First-principles data

Within r2SCAN with HSE06 band edges, LaPd5 on a 3C-SiC(110) substrate (remark: this method failed its lab check) is found to have an Ec − EF at the interface of 0.51 eV and an EF − Ev at the interface of 1.71 eV.
Within r2SCAN+rVV10 with HSE06 band edges, P63/mmc Tl(0001) on P41212 SiO2(001) (remark: this method failed a lab check: a barrier's change between two metals on one substrate) is found to have an Ec − EF at the interface of 3.25 eV and an EF − Ev at the interface of 4.30 eV.